DFT results

A slab model of the (001) surface of NiCu (around 12 angstroms thick, outermost copper swapped out for silver) was studied in GGA-PBEsol, where its WF equals 4.9 eV.
Within HSE06 hybrid DFT, the (11-20) surface of Ti2VC in P63/mmc, hexagonal (t_film = 4.4 Å) is found to have a WF of 3.3 eV.
A Br-for-Se substitution (Br(Se)) in a sheet of ScSbSeTe2 (substitution level 1/4) was studied in r2SCAN meta-GGA (remark: doubtful), where its WF equals 4.1 eV.
The (10-11) surface of Ti8Ta6Al in R-3, rhombohedral (t_film = 11.8 Å) was studied in r2SCAN+SOC, where its WF equals 3.5 eV.
Within optB88-vdW, the (11-20) surface of BaPtAl2 in R3m, rhombohedral (t_film = 6.5 Å) is found to have a WF of 3.2 eV.
Within r2SCAN meta-GGA, the (110) surface of VWGe4 in P4/mmm, tetragonal (t_film = 6.9 Å) is found to have a WF of 4.2 eV.
Within rev-vdW-DF2, the (10-10) surface of Ti2Rh3Cu in P-3m1, trigonal (t_film = 3.7 Å) is found to have a WF of 4.4 eV.
The (100) surface of TaPd8 in I4/mmm, tetragonal (t_film = 8.2 Å) was studied in r2SCAN meta-GGA, where its WF equals 4.7 eV.
Within HSE12, the (101) surface of Zr4CoPd in P4/mcc, tetragonal (t_film = 6.2 Å) is found to have a WF of 3.5 eV.
A slab model of the (11-20) surface of CsReCl6 (roughly 14 angstroms thick, using the ordered phase's crystallographic axes, outermost chlorine atoms replaced by fluorine) was studied in GGA-PBEsol, where its WF equals 5.8 eV.
The (11-20) surface of Sc4GaGeC2 in P-6m2, hexagonal (t_film = 6.5 Å) was studied in r2SCAN meta-GGA, where its WF equals 2.6 eV.
A freestanding sheet of ordered Hf0.5Zr0.5SnSe4 was studied in r2SCAN meta-GGA, where its WF equals 6.2 eV.
The (001) surface of Pd2In in Pnma, orthorhombic (t_film = 16.5 Å) was studied in r2SCAN meta-GGA, where its WF equals 4.4 eV.
The (100) surface of SrMg2InGe in I4mm, tetragonal (t_film = 9.1 Å) was studied in GGA-PBEsol, where its WF equals 3.4 eV.
The (10-11) surface of Rh2Pd3 in R-3m, rhombohedral (t_film = 9.4 Å) was studied in optB88-vdW, where its WF equals 5.1 eV.
Within SOGGA, the (100) surface of Y4Al2O in I4/mmm (11.4 Å film) is found to have a WF of 3.0 eV.
The (110) surface of MgAg2Cu in Fm-3m, cubic (t_film = 8.9 Å) was studied in HSE12s (remark: doubtful: the k-mesh, or the interpolation on it, may be too coarse), where its WF equals 4.0 eV.
Within GGA-PBEsol, the (11-20) surface of 2H-gold (t_film = 4.3 Å) (remark: doubtful: the k-mesh, or the interpolation on it, may be too coarse) is found to have a WF of 5.3 eV. In experiments on Au (phase not stated), the work function is 5.1 eV (measured in UHV).
Within r2SCAN meta-GGA, the (100) surface of CeNi2Si2 in I4/mmm (6.0 Å film) (remark: doubtful) is found to have a WF of 3.8 eV.
The (11-20) surface of ordered Ba0.75Sr0.25 in P-6m2, hexagonal (t_film = 8.6 Å) was studied in HSEsol, where its WF equals 2.4 eV.
Within HSE06 hybrid DFT, a (10-11) film of Ba2Sr7 (about 10 Å thick ({811} on the underlying cubic axes), with Y for the outermost Sr) is found to have a WF of 2.6 eV.
The (110) surface of Au8Sb in I4/mmm, tetragonal (t_film = 12.6 Å) was studied in r2SCAN+SOC, where its WF equals 5.0 eV.
The (101) surface of Hf5NbFe4 in P4/mmm, tetragonal (t_film = 9.2 Å) was studied in HSE06 hybrid DFT (remark: doubtful), where its WF equals 3.9 eV.
A (101) film of YAuBi2 (about 8 Å thick ({112} on the underlying tetragonal axes), with Sn for the outermost Bi) was studied in GGA-PBEsol, where its WF equals 4.4 eV.